Computed values

Formula & Space group & Case & Method & Remark & Result \\
\hline
AlB2-type hafnium diboride & P6/mmm & Nb_Hf defect, substitution level 1/8 & r²SCAN & - & density of states within about 0.4 eV of the Fermi level 0.137 states/eV per atom \\
Sc2Pd2Ag & P4/mbm & (100) surface, 3.7 Å film & r²SCAN & doubtful & density of states within about 0.2 eV of the Fermi level 0.802 states/eV per atom \\
rhombohedral BaPtGa2 & R-3m & (11-20) face, d_slab = 4.3 Å & HISS+SOC & - & work function 2.7 eV \\
orthorhombic MgPtPd4 & Cmmm & (010) face, d_slab = 5.8 Å & r²SCAN & - & work function 5.0 eV \\
stannite Cu2ZnGeSe4 & I-42m & Ga substituting for Ge, 1 in 4 & BEEF-vdW & doubtful: it includes the strain energy of another functional's geometry & substitution energy -0.9 eV \\
rhombohedral RbTmO2 & R-3m & (11-20) face, d_slab = 3.4 Å & GGA-PBEsol & - & surface energy 0.7 J/m2 \\
rhombohedral Ti3Mo3Al2 & R32 & (10-10) face, d_slab = 6.1 Å & r²SCAN & - & mean distance to the nearest neighbour 2.553 Å; distance between the film's outermost nuclei 4.845 Å; shortest distance between two atoms 2.418 Å \\
orthorhombic CaPdBi & Pnma & (100) face, d_slab = 14.8 Å & BEEF-vdW & doubtful: it includes the strain energy of another functional's geometry & surface energy 0.8 J/m2 \\
tetragonal Hf2ZrCu5 & I4/mmm & - & GGA-PBEsol & - & density of states within about 0.4 eV of the Fermi level 0.590 states/eV per atom; energy of mixing from Zr3Cu5 and Hf3Cu5 in the P4/mmm structure -1.785 meV/atom \\
alpha-Zn3BPO7 & - & Cd_Zn defect (site 1 of 3), substitution level 1/12 & HSE & - & lattice constant a 9.751 Å; lattice constant b 12.94 Å; lattice constant c 4.948 Å; mean distance from the doped site to its 5 nearest neighbours 2.255 Å; change in volume per atom 1.222 % \\
VTa2NbC4 & I-4m2 & neutral V-on-Ta antisite (site 1 of 2), 32-atom cell & GGA-PBEsol & - & density of states within about 0.4 eV of the Fermi level 0.429 states/eV per atom \\
tetragonal Mn3Co & P4/mmm & - & GGA-PBEsol & doubtful; without LO-TO splitting & top optical phonon 300 cm-1 \\
Zr3Fe2Cu & P4/mmm & (101) surface, 8.9 Å film & GGA-PBEsol & - & density of states within about 0.2 eV of the Fermi level 0.904 states/eV per atom \\
tetragonal dimagnesium silicide (Mg2Si) & P4/nmm & (100) face, d_slab = 6.2 Å & GGA-PBEsol & - & work function 4.0 eV \\
Ti3AgAl4 & P2/m & neutral Al vacancy (next to 2 Ag, 4 Al and 6 Ti), 32-atom cell, from the pure elements & DFT-LDA & doubtful: it includes the strain energy of another functional's geometry & defect formation energy 2.7 eV \\
MgLa2RhO6 & P21/c & (010) surface, 11.2 Å film & PET-OMat-S (machine-learned potential) & - & surface energy 1.2 J/m2 \\